* MgZn2SeTeS (Cm): DFT-HSE06 theoretical smallest direct gap 2.084 eV, shear modulus (Hill average) 23.20 GPa, Young's modulus (Hill average) 60.95 GPa, Poisson's ratio (Hill average) 0.314, longitudinal speed of sound in a polycrystal 4.425 km/s, transverse speed of sound in a polycrystal 2.305 km/s
* Ir2Si (I4/mmm), on the lattice of Pt2Si: DFT-r2SCAN mean distance to the nearest neighbour 2.471 Å, mean distance from the Ir site to its 10 nearest neighbours 2.700 Å
* rhombohedral lanthanum gallate (R-3c), -3% uniaxial strain along [0001], other dimensions held: DFT-r2SCAN theoretical smallest direct gap 4.730 eV; vs measured: unstrained LaGaO3 (orthorhombic perovskite, Pnma): band gap = 4.4 eV
* Ti2TaAlC2 (P3m1): DFT-r2SCAN formation energy -0.88 eV per atom